First-principles data

polar Pca2₁ phase of Hf0.5Zr0.5O2 with 6.25 cat.% Ga and compensating vacancies on 1.56% of O sites, coherent with the (111) plane of the polar phase at +3% biaxial strain, in its own most stable orientation, one SQS supercell (Hf15Zr15Ga2O63); r2SCAN+rVV10 (remark: not checked against measurements; the best-oriented polar phase is strongly distorted); energy relative to the monoclinic film 39.9 meV per formula unit
Pbcn-phase HfO2 with Si substituting 6.25% of the cations, coherent with the (111) plane of the polar phase at +3% biaxial strain, in its own most stable orientation, one SQS supercell (Hf30Si2O64); DFT (r2SCAN) (remark: not checked against measurements); energy relative to the monoclinic film 7.1 meV per formula unit
tetragonal (P42/nmc) ZrO2 doped with 6.25 at.% Ge (cation basis), coherent with the (111) plane of the polar phase at +3% biaxial strain, in its own most stable orientation, one SQS supercell (Zr30Ge2O64); HSE06 on r2SCAN+rVV10 geometries (remark: the same calculation in r2SCAN+rVV10 missed its lab check; the tetragonal cell is distorted, and is tetragonal only on average); energy relative to the monoclinic film -5.0 meV per formula unit
polar Pca2₁ phase of HfO2 with 6.25 cat.% Al and compensating vacancies on 1.56% of O sites, coherent with the (001) plane of the polar phase at +3% biaxial strain, in its own most stable orientation, one SQS supercell (Hf30Al2O63); HSE06 on r2SCAN+rVV10 geometries (remark: not checked against measurements); energy relative to the monoclinic film 92.3 meV per formula unit
antipolar orthorhombic (Pbca) ZrO2 with Si on 6.25% of the cation sites, clamped to the polar phase's (001) plane at +2% biaxial strain, in its own lowest orientation, one quasi-random Zr30Si2O64 cell; r2SCAN+rVV10 (remark: not checked against measurements); energy relative to the monoclinic film 89.3 meV per formula unit
antipolar orthorhombic (Pbca) Hf0.5Zr0.5O2 with Si on 6.25% of the cation sites, clamped to the polar phase's (111) plane at +1% biaxial strain, in its own lowest orientation, one quasi-random Hf15Zr15Si2O64 cell; DFT-PBEsol (remark: not checked against measurements; the monoclinic phase is strongly distorted); energy relative to the monoclinic film -0.8 meV per formula unit